Computed values

At the PBEsol level, chalcopyrite ZnSnP2 (space group I-42d) (-0.8% uniaxial strain along [001]) shows an energy relative to the unstrained cell of 0.329 meV/atom and a uniaxial stress, positive in tension of -0.585 GPa.
At the PBEsol level, ZnTlAlS4 (space group I-4) shows a bulk modulus of 40 GPa.
At the PBEsol level, Cd2AgSn (space group F-43m) shows a formation energy of 0.11 eV per atom.
At the LDA level, TiMoS4 (space group R3m) (-0.8% uniaxial strain along [1-100]) shows a computed band gap of 0.00 eV.
According to vdW-DF2, BaSrCdBr6 (space group Imm2) has a volume of 36.1 Å³ per atom.
At the HSE12 level, CsClF6 (space group R-3) shows a computed smallest direct gap of 4.966 eV.
At the HSE06+D3(BJ) level, CuSiO3 (space group Pmma) (+0.5% biaxial strain in the (001) plane) (remark: not the ground state) shows a largest spin moment on one atom of 0.778 μB, an energy relative to the unstrained cell of 0.340 meV/atom and a mean in-plane stress, positive in tension of 0.971 GPa.
According to r2SCAN, ordered Zn0.5Hg0.5Se (space group Cm) (-1% uniaxial strain along [001]) has an energy relative to the unstrained cell of 0.435 meV/atom and a uniaxial stress, positive in tension of -0.536 GPa.